Simulation summary

Within BEEF-vdW, Fe₉Y₂La (R3̄m) (remark: doubtful: the average over energy may be far from the value at the Fermi level itself, and can even change the other way) is found to have an electronic density of states near the Fermi level (within about 0.4 eV) of 1.071 states/eV per atom.
Ir₅Nb₂Ta₂ (Immm) was studied in LDA (remark: doubtful: the cells may differ in a second way, such as a distortion that only some of them made, so their differences needn't come from the stated change), where its electronic density of states near the Fermi level (within about 0.4 eV) equals 0.619 states/eV per atom.
V(Rh)[0] in InRh₂P (Pmmn) (supercell of 32 atoms) was studied in HSE06, where its electronic density of states near the Fermi level (within about 0.4 eV) equals 0.275 states/eV per atom.
Within r²SCAN, Agᵢ[0] in Zn₄Ag₈La (C2/m) (supercell of 26 atoms) is found to have an electronic density of states near the Fermi level (within about 0.4 eV) of 0.351 states/eV per atom.